Calculated properties

At the optB88-vdW//rev-vdW-DF2 level, dissociation of adsorbed O₂ into 2 adsorbed O atoms on Rh(211) at an O precoverage of 16.9 nm⁻² (1.07 nm² cell) (remark: the same calculation in rev-vdW-DF2 missed its lab check on clean surfaces' barriers; the layer has a lower arrangement that the search missed; the surface itself rearranges; may include a further rebuilding of the surface; the layer is metastable) shows a ΔΔE_TS (covered − clean, each vs. gas phase) of 0.44 eV.
According to harmonic transition-state theory on optB88-vdW//rev-vdW-DF2, the reaction CHCCHC* + O* → CCHCC* + OH* on Co(0001) (remark: the same calculation in rev-vdW-DF2 missed its lab check on barriers) has a 200 °C forward rate constant per site at unit coverages, log10(k/s⁻¹) of -2.5, a 300 °C forward rate constant per site at unit coverages, log10(k/s⁻¹) of 0.3, a 400 °C forward rate constant per site at unit coverages, log10(k/s⁻¹) of 2.3 and a log₁₀(k_−1/s⁻¹), reverse step, per site with θ = 1 for each reacting adsorbate, T = 300 °C of 5.7.
According to r2SCAN on r2SCAN+rVV10 geometries, a Mo atom (in Cl3Mo; bonded to 3 Cl, and to 3 Ru of the surface) of the adsorbed product of the step MoCl4* → MoCl3* + Cl* (earlier: MoCl5 dissociates at its bond to Cl) on bare Ru(0001) (coverage 0.99 per nm²) (remark: the product may have lower forms) has a ground-state Bader charge of Mo of 1.15 e, a Mo Bader charge (core-hole state, incl. hole charge) of 0.75 e and an increase in the adsorbate's Bader electron population with the core hole (an overestimate of the charge transfer) of 1.28.
According to r2SCAN+rVV10, a C atom (bonded to H and 2 O, and to O of the surface) of intact adsorbed HCOOH on clean (1̄11) face of ZrO₂ in the monoclinic phase (coverage 0.75 per nm²) (remark: at best metastable, as a reacted form is lower) has an interatomic distance between bonded C and H atoms of 1.10 Å, a C-O bond length (min) of 1.33 Å, a largest bonded C–O distance of 1.48 Å, an interatomic distance of the C-O bond (adsorbate to substrate) of 1.41 Å and a Δz above the uppermost heavy atom of the adsorbate-free surface of 0.9 Å.
At the ωB97M-V//ωB97X-D3(BJ) level, gaseous Cu(SMe2) (name: (dimethyl sulfide)copper) (remark: not checked against measurements) shows an IE_ad of 5.53 eV.
According to DD-PBE0 on HSE06 geometries, yttrium at the silicon position in beta-silicon nitride (No. 176) (charge +1, spin 1, about Cs symmetry, nucleus: Si with 4 N at 1.73 to 1.75 Å, 3.32 Å from the atom with the most spin, mean of 2 alike) (remark: the isotropic part lacks core polarization) has a ²⁹Si Fermi contact term of 2.94 MHz and a ²⁹Si anisotropic HFCC A_aniso (A∥ = A_iso + 2A_aniso) of -0.43 MHz.
According to HISS, vacant O site near the boundary between non-crystalline HfO₂ and non-crystalline In₃GaZn₂O₈ (2.8 Å into the amorphous In3GaZn2O8 from interface 2, total charge +1, reaction: H in the O vacancy → the vacancy + H on a nearby anion) (remark: one path at one site in one model; the reactants have a lower arrangement; the products have a lower arrangement; not checked against measurements) has a reaction energy, ΔE of 0.39 eV.
According to r2SCAN-D4//ωB97X-D3(BJ), the gas-phase dissociation RhCp(thf) → RhCp + THF (thf: tetrahydrofuran) (remark: not checked against measurements) has a ΔE_diss(0 K) of 0.90 eV.
According to DFT-PBEsol, wurtzite-type AlN with lutetium substituted on 8.33% of the cation sites ((0001) film at -1% biaxial strain, one quasi-random Al44Lu4N48 cell, single domain) (remark: not checked against measurements) has a stiffness coefficient C11 of 356 GPa, a stiffness coefficient C12 of 149 GPa, a stiffness coefficient C13 of 118 GPa, a stiffness coefficient C33 of 328 GPa and a stiffness coefficient C44 of 98 GPa.
At the r2SCAN on HSE06 geometries level, a nitrogen interstitial defect in c-indium oxide (charge 0, spin 1/2, about C1 symmetry, nucleus: O with 4 In at 2.14 to 2.25 Å, 2.78 Å from the atom with the most spin) shows a ¹⁷O quadrupolar coupling constant CQ of 2.13 MHz and a local spin population from Voronoi analysis of 0.021 electrons.
According to PBEsol + Landauer transport, the C11b MoSi₂ (112)[11̄0] symmetric tilt GB with Cl on Mo sites (4.89 solute atoms per nm²) (remark: the same calculation in r2SCAN missed its lab check on pure metals' clean boundaries; the solute changed the boundary's structure; may not be converged; sensitive to the cell, as the crystal has few channels) has an impurity-induced excess boundary resistance (resistance × area) of 43.1 fΩ m², a Sharvin-corrected specific resistance of 56.8 fΩ m², a mean electron reflectance of 89.1 % and a ballistic Landauer conductance per unit area of 0.01570 ×10¹⁵ S/m².
According to rev-vdW-DF2, CO₂ adsorbed on the bare (111) facet of Ni (coverage 1.20 per nm², intact) (remark: the same calculation in r2SCAN+rVV10 missed its lab check) has an E_ads (negative for stable adsorption) of -0.02 eV.